We ran r2SCAN meta-GGA on Hf5Fe6Al (space group Immm) and found that its mean Bader effective charge Q_B of Hf is 1.34 e, its mean Bader effective charge Q_B of Fe is -1.32 e and its mean Bader effective charge Q_B of Al is 1.24 e.